Q: What does PBEsol+DMFT give for GaNi$_5$P in #123?
A: The maximum dynamically screened moment of a d shell in the paramagnetic state is 0.043 Bohr magnetons, the largest instantaneous d-shell magnetic moment is 0.994 Bohr magnetons and the quasiparticle mass enhancement is 1.326.

Task: estimate the rVV10 result for ReMoNb$_2$Se$_8$ in #156 (-3% biaxial strain in the (0001) plane).
Answer: near-Fermi-level density of states (DOS, window half-width ≈ 0.4 eV) 0.618 states/eV per atom, strain-induced change in total energy 21.82 meV atom⁻¹ and mean in-plane normal stress in the tension-positive convention -5.019 GPa

Task: estimate the MS-PBEl result for PtCo$_3$Se$_4$S$_4$ in #12.
Answer: near-Fermi-level density of states (DOS, window half-width ≈ 0.4 eV) 0.488 states/eV per atom

Task: estimate the HSE06 result for PbBPO5 in P3121 (at 3 GPa).
Answer: calculated direct gap E$_g$,dir 6.257 eV